r²SCAN+rVV10 run on Si3N4(0001) (β phase, NH2: 6.0 nm⁻², NH: 6.0 nm⁻²), surface N atom (bonded to H and Si, and to Zr of the adsorbate; donating an H bond to N; level with the adsorbate-free surface's top heavy atom) beside the adsorbed product of the step N-Zr(C5H5)(NMe2)2* + NH3 → N-Zr(C5H5)(NH2)(NMe2)* + HNMe2 (earlier: ZrCp(NMe2)3 binds at N-H and loses NMe2 as HNMe2), coverage 0.67 per nm² (remark: the product may have lower forms) finished: r(N-H) = 1.02 angstrom, r(N-Si) = 1.71 angstrom, nitrogen–zirconium bond distance to the adsorbate = 2.07 angstrom, donated H-bond length (H···N) = 2.01 angstrom
r²SCAN+rVV10 run on α-cristobalite SiO2(101) slab carrying 4.9 NH2 per nm² of surface, surface N atom (bonded to 2 H and Si; level with the surface's top heavy atom; one of 4 alike) (remark: one of several forms of this termination; the surface is metastable, as it has a lower form) finished: r(N-H) = 1.01 angstrom, r(N-Si) = 1.71 angstrom